Al2SbAs in P-4m2, #115, interstitial palladium atom, an ordered alloy
functional: DD-RSH-CAM
shortest Pd–Al separation, defect charge +1: 2.64 angstrom
shortest Pd–Al separation, defect charge 0: 2.50 angstrom